1. non-crystalline In–Ga–Zn oxide with [In]:[Ga]:[Zn] = 2:1:1, O atom (neighbours In at 2.08 Å (which has 5 O), In at 2.11 Å (6 O), In at 2.14 Å (5 O)), quenched, defect-free, sample ID 1, 1 eV broadening applied, energy calibrant: measured ZnO peak: LAK with a full core hole on r2SCAN geometries (remark: not checked against measurements; a learned potential made the glass) σ_peak (O K-edge absorption, 1st of 2 peaks) 1.18 Mb, absolute height of the 2nd of 2 peaks in the oxygen K-edge absorption spectrum 0.52 Mb
2. low-density amorphous InGaZnO4 (5.53 g/cm³), O atom (neighbours Ga at 1.89 Å (which has 5 O), Zn at 1.93 Å (4 O), Zn at 1.95 Å (4 O), Zn at 2.20 Å (5 O)), quenched, defect-free, sample ID 3, 1 eV broadening applied, energy calibrant: measured ZnO peak: LAK with a full core hole on r2SCAN geometries (remark: not checked against measurements; a learned potential made the glass) σ_peak (O K-edge absorption, 1st of 3 peaks) 1.52 Mb, absolute height of the 2nd of 3 peaks in the oxygen K-edge absorption spectrum 0.62 Mb, absolute height of the 3rd of 3 oxygen K-edge absorption peaks 0.55 Mb
3. non-crystalline In–Ga–Zn oxide with [In]:[Ga]:[Zn] = 5:1:3, O atom (neighbours In at 1.99 Å (which has 5 O), In at 2.04 Å (6 O), In at 2.11 Å (6 O)), quenched, defect-free, sample ID 4, 1 eV broadening applied, energy calibrant: measured ZnO peak: r2SCAN with half a core hole (remark: not checked against measurements; a learned potential made the glass) σ_peak (O K-edge absorption, 1st of 3 peaks) 0.79 Mb, absolute height of the 2nd of 3 peaks in the oxygen K-edge absorption spectrum 0.99 Mb, absolute height of the 3rd of 3 oxygen K-edge absorption peaks 0.47 Mb
4. amorphous In2O3, O atom (of a hydroxyl; neighbours In at 2.10 Å (which has 4 O), In at 2.13 Å (5 O); H at 0.983 Å; 0.98 Å from the defect) at interstitial H (charge +1; as a hydroxyl; nearest metals In at 2.7 Å, In at 2.8 Å, In at 3.1 Å, In at 3.2 Å and In at 3.2 Å), 1 eV broadening, energy scale calibrated to ZnO's measured peak: r2SCAN with half a core hole (remark: not checked against measurements; a learned potential made the glass; includes a lasting rearrangement of the glass) σ_peak (O K-edge absorption, 1st of 2 peaks) 0.68 Mb, absolute height of the 2nd of 2 peaks in the oxygen K-edge absorption spectrum 1.40 Mb
5. amorphous In-Zn oxide (In:Zn = 1:3), O atom (neighbours Zn at 1.95 Å (which has 4 O), Zn at 1.98 Å (4 O), In at 2.08 Å (6 O), In at 2.08 Å (6 O)), defect-free, quenched sample 3, 1 eV broadening, energy scale calibrated to ZnO's measured peak: r2SCAN with a full core hole (remark: not checked against measurements; a learned potential made the glass) O K-edge XANES peak cross-section (only peak) 1.27 Mb
6. amorphous In-Ga-O with In:Ga = 3:1, O atom (neighbours Ga at 1.84 Å (which has 4 O), Ga at 1.87 Å (5 O), In at 2.22 Å (6 O)), quenched, defect-free, sample ID 4, 1 eV broadening applied, energy calibrant: measured ZnO peak: r2SCAN with a full core hole (remark: not checked against measurements; a learned potential made the glass) σ_peak (O K-edge absorption, 1st of 3 peaks) 0.97 Mb, absolute height of the 2nd of 3 peaks in the oxygen K-edge absorption spectrum 0.94 Mb, absolute height of the 3rd of 3 oxygen K-edge absorption peaks 0.80 Mb
7. non-crystalline In–Ga–Zn oxide with [In]:[Ga]:[Zn] = 4:1:1, O atom (neighbours In at 2.03 Å (which has 5 O), In at 2.09 Å (5 O), In at 2.19 Å (6 O); 2.68 Å from the defect) at an O vacancy (charge +2; the missing O was bonded to 3 In and 1 Ga; nearest metals Ga at 2.1 Å, In at 2.5 Å, In at 2.5 Å, In at 2.6 Å and Zn at 2.8 Å), broadening width 1 eV, energies corrected to reproduce the experimental peak in ZnO: r2SCAN with a full core hole (remark: not checked against measurements; a learned potential made the glass) σ_peak (O K-edge absorption, 1st of 3 peaks) 0.71 Mb, absolute height of the 2nd of 3 peaks in the oxygen K-edge absorption spectrum 0.79 Mb, absolute height of the 3rd of 3 oxygen K-edge absorption peaks 0.87 Mb
8. amorphous Ga2O3, O atom (neighbours Ga at 1.94 Å (which has 5 O), Ga at 2.01 Å (5 O), Ga at 2.04 Å (6 O), Ga at 2.04 Å (5 O)), defect-free, quenched sample 4, 1 eV broadening, energy scale calibrated to ZnO's measured peak: LAK with a full core hole on r2SCAN geometries (remark: not checked against measurements; a learned potential made the glass) σ_peak (O K-edge absorption, 1st of 2 peaks) 1.16 Mb, absolute height of the 2nd of 2 peaks in the oxygen K-edge absorption spectrum 1.21 Mb